Relaxed structures from a DFT study of the step O-MoCl4* + AlEt3 → O-MoEtCl3* + AlEt2Cl (earlier: MoCl5 binds at O-H and loses Cl as HCl) on α-cristobalite SiO2(101) with 4.9 single silanols per nm²

They can include metastable forms, forms that only their symmetry keeps from distorting, and reference structures, such as a clean host or a free molecule. Many lattices were held, and may come from another functional. Learned potentials proposed many of the starting structures, and made any amorphous part.

A slab (2 C, 3 Cl, 20 H, 1 Mo, 64 O and 32 Si atoms, net moment 1 μB), relaxed in r2SCAN+rVV10 with the first 40 atoms held:
122
Lattice="12.8567 0 0 -2.0524 12.6918 0 0 0 22" pbc="T T F"
H 7.08 2.814 4.75
H 3.353 5.987 4.75
H -0.375 9.16 4.75
H 8.755 12.333 4.75
H 1.73 0.184 5.224
H 10.859 3.357 5.224
H 7.132 6.53 5.224
H 3.405 9.703 5.224
O 5.86 1.102 6.082
Si 6.589 2.542 6.105
O 2.133 4.275 6.082
Si 2.862 5.715 6.105
O 11.262 7.448 6.082
Si -0.866 8.888 6.105
O 7.535 10.621 6.082
Si 8.264 12.061 6.105
O 9.266 0.518 6.524
O 5.539 3.691 6.524
O 1.812 6.864 6.524
O 10.942 10.037 6.524
Si 2.254 0.294 6.593
O 0 2.816 6.648
Si 11.383 3.467 6.593
O 9.129 5.989 6.648
Si 7.656 6.64 6.593
O 5.402 9.162 6.648
Si 3.929 9.813 6.593
O 1.675 12.335 6.648
O 2.383 1.84 7.04
O 11.512 5.013 7.04
O 7.785 8.186 7.04
O 4.058 11.358 7.04
Si 5.232 0.017 7.095
Si 1.505 3.19 7.095
Si 10.634 6.363 7.095
Si 6.907 9.536 7.095
O 7.806 2.577 7.164
O 4.078 5.75 7.164
O 0.351 8.923 7.164
O 9.48 12.096 7.164
Si 9.108 1.718 7.604
O 10.409 2.675 7.615
Si 5.378 4.893 7.606
O 6.681 5.847 7.615
Si 1.649 8.064 7.601
O 2.951 9.023 7.618
Si 10.774 11.239 7.594
O -0.769 12.185 7.619
O 5.25 0.625 8.596
O 1.546 3.841 8.568
O 10.647 7.006 8.575
O 6.958 10.165 8.575
O 8.936 1.133 9.1
O 5.183 4.328 9.107
O 1.441 7.496 9.099
O 10.523 10.672 9.083
O 0.164 2.1 9.949
Si 0.896 3.546 10.01
O 9.258 5.329 10.032
Si 10.026 6.754 10.044
O 5.511 8.508 10.016
Si 6.322 9.911 10.03
Si 4.653 0.389 10.074
O 1.823 11.651 10.083
O 3.626 1.575 10.443
O -0.161 4.707 10.374
O 9.011 7.951 10.417
O 5.309 11.126 10.352
Si 9.452 1.341 10.624
Si 5.705 4.517 10.632
Si 1.965 7.62 10.625
Si 11.074 10.839 10.589
O -0.313 10.16 10.666
O 10.93 0.721 10.838
O 7.173 3.879 10.814
O 3.452 7.032 10.776
O 9.566 2.904 10.999
O 5.825 6.075 11.043
Si 1.194 10.535 11.048
O -1.595 12.39 11.009
Si 12.477 1.083 11.094
O 2.06 3.572 11.13
Si 8.707 4.268 11.133
O 11.228 6.769 11.125
Si 4.979 7.445 11.123
O 2.061 9.185 11.075
O 5.829 0.393 11.181
O 7.481 9.922 11.151
Si 3.389 2.749 11.541
Si -0.357 5.853 11.509
Si 5.116 12.229 11.518
O 8.421 0.556 11.59
O 4.669 3.73 11.597
O 0.959 6.795 11.575
Si 8.807 9.085 11.564
O 10.082 10.084 11.603
O -0.172 1.788 12.552
O 8.813 4.889 12.624
O 5.197 8.046 12.614
O 1.19 11.183 12.578
H 4.994 8.972 12.8
H 0.743 1.826 12.867
O -0.712 5.163 12.936
O 4.933 11.379 12.889
O 3.007 2.128 12.993
H 9.692 5.094 12.967
O 8.671 8.463 13.046
H -0.43 4.251 13.067
H 7.882 7.946 13.237
H 3.65 1.593 13.483
H 4.508 11.806 13.646
Cl 0.067 8.846 14.138
H -1.493 11.567 14.07
H 1.567 0.332 14.22
Mo 1.406 10.697 14.319
C -0.983 12.227 14.776
Cl 2.681 12.675 14.788
Cl 3.069 9.467 15.206
H 0.299 0.005 15.396
C -0.001 11.476 15.668
H -0.472 10.642 16.192
H 0.511 12.136 16.369

A slab (2 C, 3 Cl, 20 H, 1 Mo, 64 O and 32 Si atoms, net moment 1 μB), relaxed in rev-vdW-DF2 with the first 40 atoms held:
122
Lattice="12.8567 0 0 -2.0524 12.6918 0 0 0 22" pbc="T T F"
H 7.08 2.814 4.75
H 3.353 5.987 4.75
H -0.375 9.16 4.75
H 8.755 12.333 4.75
H 1.73 0.184 5.224
H 10.859 3.357 5.224
H 7.132 6.53 5.224
H 3.405 9.703 5.224
O 5.86 1.102 6.082
Si 6.589 2.542 6.105
O 2.133 4.275 6.082
Si 2.862 5.715 6.105
O 11.262 7.448 6.082
Si -0.866 8.888 6.105
O 7.535 10.621 6.082
Si 8.264 12.061 6.105
O 9.266 0.518 6.524
O 5.539 3.691 6.524
O 1.812 6.864 6.524
O 10.942 10.037 6.524
Si 2.254 0.294 6.593
O 0 2.816 6.648
Si 11.383 3.467 6.593
O 9.129 5.989 6.648
Si 7.656 6.64 6.593
O 5.402 9.162 6.648
Si 3.929 9.813 6.593
O 1.675 12.335 6.648
O 2.383 1.84 7.04
O 11.512 5.013 7.04
O 7.785 8.186 7.04
O 4.058 11.358 7.04
Si 5.232 0.017 7.095
Si 1.505 3.19 7.095
Si 10.634 6.363 7.095
Si 6.907 9.536 7.095
O 7.806 2.577 7.164
O 4.078 5.75 7.164
O 0.351 8.923 7.164
O 9.48 12.096 7.164
Si 9.109 1.714 7.625
O 10.419 2.676 7.647
Si 5.379 4.888 7.628
O 6.691 5.848 7.648
Si 1.65 8.059 7.623
Si 10.776 11.235 7.616
O 2.96 9.024 7.651
O -0.759 12.185 7.651
O 5.253 0.633 8.609
O 1.555 3.853 8.578
O 10.648 7.018 8.587
O 6.963 10.178 8.586
O 8.921 1.114 9.127
O 5.169 4.311 9.136
O 1.427 7.476 9.127
O 10.508 10.658 9.113
O 0.168 2.086 9.956
Si 0.889 3.551 10.023
O 5.511 8.496 10.027
Si 6.315 9.918 10.047
Si 4.645 0.395 10.096
O 9.256 5.32 10.052
Si 10.017 6.762 10.064
O 1.824 11.638 10.109
O -0.194 4.71 10.376
O 8.98 7.959 10.435
O 5.276 11.132 10.363
O 3.593 1.579 10.458
Si 11.085 10.82 10.624
Si 9.464 1.319 10.656
Si 5.717 4.495 10.668
Si 1.975 7.593 10.66
O -0.304 10.105 10.686
O 7.185 3.822 10.835
O 3.466 6.976 10.799
O 10.943 0.664 10.855
O 9.618 2.89 11.034
Si 12.492 1.067 11.123
O 5.874 6.062 11.085
O 2.104 9.166 11.12
Si 1.205 10.512 11.089
O -1.547 12.377 11.052
O 5.817 0.421 11.227
O 2.048 3.603 11.168
Si 8.721 4.248 11.169
O 11.221 6.8 11.163
Si 4.994 7.428 11.155
O 7.467 9.954 11.192
Si -0.374 5.845 11.543
O 8.428 0.547 11.649
Si 3.372 2.751 11.582
O 0.965 6.775 11.635
Si 8.791 9.088 11.609
Si 5.102 12.226 11.558
O 4.675 3.72 11.658
O 10.088 10.078 11.664
O -0.176 1.797 12.586
O 1.172 11.153 12.636
O 8.812 4.869 12.675
O 5.205 8.041 12.658
H 4.989 8.978 12.832
H 0.746 1.823 12.918
O 4.907 11.355 12.93
O 2.966 2.118 13.039
O -0.757 5.13 12.967
H 9.702 5.064 13.026
H -0.491 4.197 13.074
O 8.638 8.456 13.099
H 7.814 7.974 13.288
H 3.613 1.576 13.537
H 4.459 11.787 13.686
Cl 0.041 8.818 14.223
H -1.576 11.503 14.168
H 1.477 0.293 14.266
Mo 1.387 10.667 14.389
Cl 2.662 12.652 14.846
C -1.051 12.186 14.854
Cl 3.035 9.446 15.323
H -1.816 12.663 15.492
C -0.033 11.46 15.734
H -0.485 10.622 16.287
H 0.481 12.144 16.425

A slab (2 C, 3 Cl, 20 H, 1 Mo, 64 O and 32 Si atoms, net moment 1 μB), relaxed in PBEsol with the first 40 atoms held:
122
Lattice="12.8567 0 0 -2.0524 12.6918 0 0 0 22" pbc="T T F"
H 7.08 2.814 4.75
H 3.353 5.987 4.75
H -0.375 9.16 4.75
H 8.755 12.333 4.75
H 1.73 0.184 5.224
H 10.859 3.357 5.224
H 7.132 6.53 5.224
H 3.405 9.703 5.224
O 5.86 1.102 6.082
Si 6.589 2.542 6.105
O 2.133 4.275 6.082
Si 2.862 5.715 6.105
O 11.262 7.448 6.082
Si -0.866 8.888 6.105
O 7.535 10.621 6.082
Si 8.264 12.061 6.105
O 9.266 0.518 6.524
O 5.539 3.691 6.524
O 1.812 6.864 6.524
O 10.942 10.037 6.524
Si 2.254 0.294 6.593
O 0 2.816 6.648
Si 11.383 3.467 6.593
O 9.129 5.989 6.648
Si 7.656 6.64 6.593
O 5.402 9.162 6.648
Si 3.929 9.813 6.593
O 1.675 12.335 6.648
O 2.383 1.84 7.04
O 11.512 5.013 7.04
O 7.785 8.186 7.04
O 4.058 11.358 7.04
Si 5.232 0.017 7.095
Si 1.505 3.19 7.095
Si 10.634 6.363 7.095
Si 6.907 9.536 7.095
O 7.806 2.577 7.164
O 4.078 5.75 7.164
O 0.351 8.923 7.164
O 9.48 12.096 7.164
Si 9.113 1.716 7.62
O 10.416 2.68 7.635
Si 5.381 4.891 7.625
O 6.688 5.849 7.635
Si 1.651 8.062 7.617
O 2.957 9.025 7.639
Si 10.778 11.239 7.609
O -0.761 12.186 7.639
O 5.229 0.605 8.615
O 1.557 3.859 8.568
O 10.644 7.007 8.587
O 6.949 10.165 8.588
O 8.96 1.128 9.128
O 5.193 4.337 9.144
O 1.436 7.493 9.126
O 10.526 10.679 9.11
O 0.184 2.106 9.959
Si 0.897 3.568 10.012
O 5.474 8.528 10.049
Si 4.658 0.414 10.119
O 9.219 5.35 10.056
Si 10.01 6.769 10.063
Si 6.306 9.927 10.053
O 1.826 11.673 10.224
O -0.187 4.724 10.353
O 9.002 7.984 10.431
O 5.298 11.159 10.375
O 3.623 1.612 10.466
Si 11.075 10.855 10.627
Si 9.478 1.358 10.662
Si 5.703 4.537 10.685
Si 1.953 7.609 10.665
O -0.317 10.148 10.723
O 3.442 7.008 10.832
O 10.962 0.747 10.918
O 7.168 3.882 10.901
O 9.587 2.929 11.023
Si 12.521 1.113 11.148
O 2.06 3.642 11.141
O 5.839 6.101 11.1
O 2.069 9.175 11.134
Si 1.187 10.522 11.149
O -1.56 12.406 11.055
O 5.86 0.473 11.206
Si 8.712 4.288 11.191
O 11.209 6.787 11.161
Si 4.965 7.465 11.179
O 7.461 9.947 11.19
Si -0.382 5.84 11.528
O 8.455 0.568 11.646
Si 3.368 2.783 11.575
O 0.938 6.789 11.629
Si 8.795 9.105 11.6
Si 5.124 12.263 11.555
O 4.66 3.759 11.665
O 10.07 10.116 11.653
O -0.065 1.838 12.597
O 8.873 4.9 12.688
O 5.184 8.076 12.675
O 1.146 11.08 12.727
H 4.998 9.022 12.836
H 0.885 1.895 12.857
O -0.762 5.102 12.937
O 4.902 11.422 12.937
O 2.908 2.158 13.014
H -0.477 4.171 13.026
H 9.79 5.061 12.993
O 8.658 8.485 13.091
H 7.844 7.984 13.28
H 3.518 1.579 13.53
H 4.417 11.876 13.662
H -1.197 12.526 14.192
Mo 1.448 10.779 14.488
Cl 0.287 8.826 14.595
H -1.712 10.869 14.622
Cl 4.685 0.147 14.724
C -1.301 11.809 15.023
Cl 3.184 9.802 15.526
H 10.805 12.237 15.714
C 0.007 11.598 15.77
H 0.404 12.53 16.202
H -0.098 10.835 16.566
